Ra₂H₂Te (space group I4/mmm) was studied in r2SCAN shifted to the HSE06 gap + spin-orbit coupling, where its no(589 nm) equals 2.39 and its n (E ∥ c, λ = 589 nm) equals 2.43.
Within r2SCAN+rVV10 shifted to the HSE06 gap, C₁₉H₁₅NO₂ (space group P1̄) is found to have a refractive index at 589 nm at 34° to the c axis of 1.76, an index of refraction at 29° to the a-axis for a wavelength of 589 nm of 1.99 and a real part of the refractive index at 589 nm with the electric field 25° off the b axis of 2.07.
Within r2SCAN+rVV10 shifted to the HSE06 gap, Cs₂NpSe₂Br₂ (space group I4/mmm) is found to have a no(589 nm) of 2.21 and a n (E ∥ c, λ = 589 nm) of 1.99.
K₃CeDy₃S₈ (space group R3̄m) was studied in r2SCAN+rVV10 shifted to the HSE06 gap, where its no(589 nm) equals 2.37 and its n (E ∥ c, λ = 589 nm) equals 2.12.
C₁₆H₁₄BN₆Tl (space group P2₁) was studied in r2SCAN+rVV10 shifted to the HSE06 gap, where its refractive index at 589 nm at 25° to the c axis equals 1.90, its refractive index n along [010] at λ = 589 nm equals 1.94 and its index of refraction at 16° to the a-axis for a wavelength of 589 nm equals 1.96.
C₆H₃ClN₂O₄ (space group P2₁2₁2₁) was studied in r2SCAN+rVV10 shifted to the HSE06 gap, where its real part of the refractive index for E ∥ a at 589 nm equals 1.99, its refractive index n along [010] at λ = 589 nm equals 1.86 and its n (E ∥ c, λ = 589 nm) equals 1.90.
Ba₂BiNpO₆ (space group C2/m) was studied in r2SCAN shifted to the HSE06 gap, where its index of refraction at 20° to the a-axis for a wavelength of 589 nm equals 2.21, its refractive index n along [010] at λ = 589 nm equals 2.24 and its refractive index at 589 nm at 15° to the c axis equals 2.25.
Within r2SCAN+U shifted to the HSE06 gap, Sr₂MnMoO₆ (space group I4/m) is found to have a no(589 nm) of 2.69 and a n (E ∥ c, λ = 589 nm) of 2.46.
Within r2SCAN+rVV10 shifted to the HSE06 gap, SrPbO2 (space group P21/m) is found to have a refractive index at 589 nm at 6° to the c axis of 2.19, a refractive index at 589 nm nearly normal to the bc plane of 2.23 and a refractive index n along [010] at λ = 589 nm of 2.32.
Within r2SCAN+rVV10 shifted to the HSE06 gap, Ba₂TeS₄ (space group P2₁/m) is found to have an index of refraction at 33° to the a-axis for a wavelength of 589 nm of 2.56, a refractive index n along [010] at λ = 589 nm of 2.69 and a refractive index at 589 nm at 52° to the c axis of 3.27.
Within r2SCAN+rVV10 shifted to the HSE06 gap, C12H28N4O2P2 (space group P-1) is found to have an index of refraction at 13° to the a-axis for a wavelength of 589 nm of 1.60, a refractive index at 589 nm at 45° to the c axis of 1.62 and a real part of the refractive index at 589 nm with the electric field 37° off the b axis of 1.76.
In the lab, SrCO3 (Pnma) shows a refractive index of 1.61 (at 589 nm). post-aragonite SrCO3 (space group Pmmn) was studied in r2SCAN shifted to the HSE06 gap, where its real part of the refractive index for E ∥ a at 589 nm equals 1.61, its refractive index n along [010] at λ = 589 nm equals 1.80 and its n (E ∥ c, λ = 589 nm) equals 1.77.
Cs3SiS3 (space group C2/m) was studied in r2SCAN+rVV10 shifted to the HSE06 gap, where its refractive index at 589 nm at 39° to the c axis equals 2.01, its index of refraction at 13° to the a-axis for a wavelength of 589 nm equals 2.03 and its refractive index n along [010] at λ = 589 nm equals 2.04.
Within r2SCAN shifted to the HSE06 gap, Tl2MgF8 (space group C2/m) is found to have a refractive index at 589 nm normal to the ab plane of 1.61, a refractive index n along [010] at λ = 589 nm of 1.62 and a real part of the refractive index for E ∥ a at 589 nm of 1.67.
Within r2SCAN+rVV10 shifted to the HSE06 gap, ScH₂Br₃ (space group P6₃/mmc) is found to have a no(589 nm) of 1.84 and a n (E ∥ c, λ = 589 nm) of 1.97.
BaAgCrSe3 (space group P21/m) was studied in r2SCAN shifted to the HSE06 gap, where its refractive index at 589 nm nearly normal to the bc plane equals 3.42, its refractive index at 589 nm at 4° to the c axis equals 3.59 and its refractive index n along [010] at λ = 589 nm equals 3.92.